Ga1 In1 O4 Zn1 (P2/m), Zn–Mg defect pair (Zn_Ga–Mg_Zn), Ga and Zn ordered in rows, charge -1, atom: O with 1 Ga at 1.85 Å, 1 Mg at 1.94 Å and 2 Zn at 1.95 to 2.34 Å, 1.9 Å from the defect by r2SCAN ΔSCF (remark: such values missed their lab check) → O 1s XPS chemical shift vs. the equivalent site in the defect-free crystal -0.97 eV, O 1s BE shift referenced to the mean over O sites in the pristine host -0.89 eV, O 1s BE shift due to initial-state effects, relative to the same lattice site in the pristine bulk -1.13 eV, screening contribution to the O 1s binding-energy shift with respect to the corresponding site in the pristine crystal 0.16 eV